With GGA-PBEsol, we obtain for ZrMoN in P4/nmm, no. 129 a room-temperature resistivity of 17.6 uOhm cm.
With r²SCAN, we obtain for L12 Pd3Au in Pm-3m, no. 221 a room-temperature resistivity of 6.7 uOhm cm.
With r²SCAN, we obtain for Mg2TaIn in P4/mmm, no. 123 a room-temperature resistivity of 11.7 uOhm cm.
With GGA-PBEsol, we obtain for VAu in Pmma, no. 51 a room-temperature resistivity of 32.8 uOhm cm.
With GGA-PBEsol, we obtain for La4O in Pm-3m a room-temperature resistivity of 40.4 uOhm cm.
With GGA-PBEsol, we obtain for Cu2PS4 in I-42m, no. 121 a room-temperature resistivity of 117.7 uOhm cm.
With GGA-PBEsol, we obtain for CaAu4Ag2 in I4/mmm, no. 139 a room-temperature resistivity of 9.0 uOhm cm.
Calculations on Mg3AgCu2 in P4/mmm, no. 123 with GGA-PBEsol yield a room-temperature resistivity of 4.3 uOhm cm.